{"compound": "zinc telluride", "system": "[001]–[110] shear strain: +6.75%", "method": "r²SCAN", "nearest-neighbor distance averaged over all atoms [Å]": 2.620, "minimum distance from Te to its nearest neighbors [Å]": 2.620, "maximum distance from Te to its first-shell neighbors [Å]": 2.681}
{"compound": "CoPt", "space_group": "P4/nmm", "system": "at the lattice parameters of RuPt", "method": "PBEsol", "nearest-neighbor distance averaged over all atoms [Å]": 2.626, "mean distance between the cobalt site and the 12 closest atoms [Å]": 2.652}
{"compound": "In3Al2P3Sb2", "space_group": "R3m", "system": "on the lattice of In3Al2P3As2", "method": "r²SCAN", "nearest-neighbor distance averaged over all atoms [Å]": 2.460, "mean distance between the antimony site and the 4 closest atoms [Å]": 2.612}
{"compound": "Ta2WTi", "space_group": "Fm-3m", "system": "at the lattice parameters of Ta2WCu", "method": "r²SCAN", "nearest-neighbor distance averaged over all atoms [Å]": 2.755, "mean distance between the titanium site and the 8 closest atoms [Å]": 2.755}
{"compound": "InAl4N2P3", "space_group": "R3m", "system": "+3% biaxial strain in the (10-10) plane, other dimensions held", "method": "r²SCAN", "nearest-neighbor distance averaged over all atoms [Å]": 2.130, "minimum distance from N to its nearest neighbors [Å]": 1.902, "maximum distance from N to its first-shell neighbors [Å]": 1.914}
{"compound": "Ag7Cu", "space_group": "Fm-3m", "system": "at the lattice parameters of Pt7Cu", "method": "r²SCAN", "nearest-neighbor distance averaged over all atoms [Å]": 2.760, "mean distance between the silver site and the 12 closest atoms [Å]": 2.760}
{"compound": "monoclinic yttrium(III) oxide", "system": "[100]–[010] shear strain: +1.12%", "method": "r²SCAN", "nearest-neighbor distance averaged over all atoms [Å]": 2.233, "minimum distance from Y to its nearest neighbors [Å]": 2.186, "maximum distance from Y to its first-shell neighbors [Å]": 2.710}
{"compound": "CrB-type niobium monoboride", "space_group": "Cmcm", "system": "[001]–[010] shear strain: +4.5%", "method": "r²SCAN", "nearest-neighbor distance averaged over all atoms [Å]": 2.117, "minimum distance from B to its nearest neighbors [Å]": 1.840, "maximum distance from B to its first-shell neighbors [Å]": 1.933}
{"compound": "TiPt6Pd", "space_group": "P4/mmm", "system": "(001) plane strained biaxially by +2%, remaining dimensions unchanged", "method": "r²SCAN", "nearest-neighbor distance averaged over all atoms [Å]": 2.784, "minimum distance from Ti to its nearest neighbors [Å]": 2.768, "maximum distance from Ti to its first-shell neighbors [Å]": 2.834}
{"compound": "Ga4N3P", "space_group": "P-43m", "system": "at the lattice parameters of Al4N3P", "method": "r²SCAN", "nearest-neighbor distance averaged over all atoms [Å]": 1.994, "mean distance between the gallium site and the 4 closest atoms [Å]": 2.020}
{"compound": "W2SO5", "space_group": "P4mm", "system": "(110) plane strained biaxially by +1.5%, remaining dimensions unchanged", "method": "HSE06", "nearest-neighbor distance averaged over all atoms [Å]": 1.865, "maximum distance from W to its first-shell neighbors [Å]": 2.102}
{"compound": "Bi4O7", "space_group": "P-1", "system": "(001) plane strained biaxially by +2%, remaining dimensions unchanged", "method": "r²SCAN", "nearest-neighbor distance averaged over all atoms [Å]": 2.129, "minimum distance from O to its nearest neighbors [Å]": 2.073, "maximum distance from O to its first-shell neighbors [Å]": 2.692}